First-principles data

Al5Bi3Se3 (Pmm2) was studied in GGA-PBEsol, where its V/N equals 29.7 Å³/atom.

In₂AlGaAs₂Sb₂ (#6) ((001) in-plane biaxial strain of -3%) was studied in r2SCAN+D4, where its calculated band gap equals 0.00 eV.

BeZn3S4 (P-43m) was studied in WC, where its electron band mass equals 0.21 m_0.

Within PET-OMAD-S (machine-learned potential), Zr₄V₂CN₅ (#156) is found to have a Voigt–Reuss–Hill shear modulus of 124.8 GPa, an isotropic Young's modulus in the Voigt–Reuss–Hill (VRH) scheme of 319.4 GPa, an elastic tensor component C11 of 436.5 GPa, an elastic tensor component C12 of 150.2 GPa, an elastic tensor component C13 of 131.1 GPa and an elastic tensor component C33 of 479.0 GPa.

Within OFR2, Ti₄AuAsC₂ (#187) (at the lattice parameters of Ti₄AuAsN₂) is found to have an electronic density of states near the Fermi level (within about 0.2 eV) of 0.689 states/eV per atom.

Within r²SCAN, HfZr₂SiO₈ (#121) (external pressure of 15 GPa) is found to have a ΔV/V of -5.555 %.

Cs₂NaCdF₆ (#225) ((001) plane strained biaxially by +3.6%, remaining dimensions unchanged) was studied in PET-MAD-S 1.6 (machine-learned potential), where its E_strain equals 10.07 meV atom⁻¹ and its average in-plane stress (σxx + σyy)/2 (tensile > 0) equals 2.336 GPa.

Mg₂SeBr₂ (#164) was studied in PET-OMAD-S+D3(BJ) (machine-learned potential), where its Voigt–Reuss–Hill shear modulus equals 19.62 GPa, its isotropic Young's modulus in the Voigt–Reuss–Hill (VRH) scheme equals 49.34 GPa, its elastic tensor component C11 equals 84.30 GPa, its elastic tensor component C12 equals 23.57 GPa, its elastic tensor component C13 equals 15.04 GPa and its elastic tensor component C33 equals 45.31 GPa.

Within HSE, Zr2N2Te (P63/mmc) (+2% biaxial strain in the (0001) plane) is found to have a lowest zone-centre optic mode frequency (negative when imaginary) of 69.20 cm-1.

Within LMBJ, YAlO₂S (#99) (remark: doubtful) is found to have a directionally averaged hole effective mass (harmonic mean) of 1.017 m_0.

AuGeTe₄ (#12) ((010) in-plane biaxial strain of -1.2%) was studied in rev-vdW-DF2, where its electronic density of states near the Fermi level (within about 0.2 eV) equals 0.580 states/eV per atom, its E_strain equals 2.077 meV atom⁻¹ and its average in-plane stress (σxx + σyy)/2 (tensile > 0) equals -1.020 GPa.

Within MACE-MPA-0+D3(BJ) (machine-learned potential), Sr₂Li₂MgO₂Se₂ (#139) is found to have a Voigt–Reuss–Hill shear modulus of 51.79 GPa, an isotropic Young's modulus in the Voigt–Reuss–Hill (VRH) scheme of 123.0 GPa, an elastic tensor component C11 of 156.2 GPa, an elastic tensor component C12 of 51.61 GPa, an elastic tensor component C13 of 30.24 GPa and an elastic tensor component C33 of 85.68 GPa.

Within r²SCAN, SrCu (#166) is found to have a bulk resistivity × MFP, c direction of 19.25 10⁻¹⁶ Ω m².

CrAu4 (C2/m) (+4.5% biaxial strain in the (001) plane) was studied in PBEsol+DMFT, where its largest lasting magnetic moment of any d shell in the paramagnetic regime equals 4.402 Bohr magnetons and its max. instantaneous d moment equals 4.476 Bohr magnetons.

Fe2P-type Pd₂Ge was studied in HSE, where its enthalpy of formation equals -0.73 eV per atom.

ScTiCu4SiAl (P4/mmm) was studied in PET-OMAD-S (machine-learned potential) (remark: without LO-TO splitting), where its maximum zone-center phonon frequency (no LO-TO splitting) equals 316 cm-1.

Within GGA-PBEsol, MgZn₄S₃Te₂ (#44) (remark: without LO-TO splitting) is found to have a maximum zone-center phonon frequency (no LO-TO splitting) of 349 cm-1.

Pd3In (Pm-3m) (-0.8% uniaxial strain along [110]) was studied in r²SCAN (remark: without LO-TO splitting), where its maximum zone-center phonon frequency (no LO-TO splitting) equals 198 cm-1.

RbGaGe (#194) was studied in SevenNet-0+D3(BJ) (machine-learned potential), where its elastic tensor component C44 equals 8.23 GPa, its Poisson's ratio (Voigt–Reuss–Hill average) equals 0.310, its isotropic aggregate VP equals 3.261 km s⁻¹, its vt (polycrystal) equals 1.712 km s⁻¹ and its Debye temperature from elastic wave velocities equals 183.7 K.

Sn₂BO₃Br (#150) was studied in GGA-PBEsol, where its enthalpy of formation equals -1.68 eV per atom.

GaO (#71) ((001) in-plane biaxial strain of +3%) was studied in GFN1-xTB (tight binding) (remark: doubtful: it relaxed to a cell whose proportions differ from the given one's by over 8%), where its V/N equals 15.2 Å³/atom.

Ag₂ScBO₄ (#82) was studied in r²SCAN, where its lattice constant a equals 4.834 angstrom, its unit-cell parameter c equals 8.287 angstrom, its density equals 5.755 g cm⁻³ and its ⟨dNN⟩ equals 1.768 angstrom.

Within r²SCAN, ordered Cd₀.₂₅Hg₀.₇₅S (#160) (external pressure of 0.5 GPa) is found to have a lattice constant a of 4.174 angstrom, a unit-cell parameter c of 40.82 angstrom, a density of 6.814 g cm⁻³ and a ⟨dNN⟩ of 2.552 angstrom.

KAg₂AsCl₆ (#148) was studied in GGA-PBEsol, where its enthalpy of formation equals -0.87 eV per atom.

Within PET-OMat-S (machine-learned potential), ordered Ta₀.₅Nb₀.₅Co₃ (#225) ((110) in-plane biaxial strain of +1%) is found to have an E_strain of 3.201 meV atom⁻¹ and an average in-plane stress (σxx + σyy)/2 (tensile > 0) of 4.103 GPa.

In₂GaAlN₄ (#111) was studied in GFN1-xTB (tight binding), where its V/N equals 14.7 Å³/atom.

Within r2SCAN+D3(BJ)-ATM+SOC, InGa2Al2As5 (I-4m2) is found to have a V/N of 23.6 Å³/atom.

Cs₂Cd₂SSe₂ (#12) was studied in RS-DDH, where its calculated band gap equals 2.88 eV.

GaSeBr (#11) was studied in rVV10, where its directionally averaged hole effective mass (harmonic mean) equals 0.629 m_0, its Voigt–Reuss–Hill shear modulus equals 9.76 GPa, its isotropic Young's modulus in the Voigt–Reuss–Hill (VRH) scheme equals 24.84 GPa and its Poisson's ratio (Voigt–Reuss–Hill average) equals 0.273.

LiFeCl₄ (#65) was studied in PBE0, where its highest Γ-point phonon frequency of the simulation cell equals 370.6 cm-1.

SrMgTi₂O₆ (#225) was studied in LDA+U, where its electron band mass equals 0.38 m_0.

Nb₂ZnC (#194) was studied in WC, where its V/N equals 14.3 Å³/atom.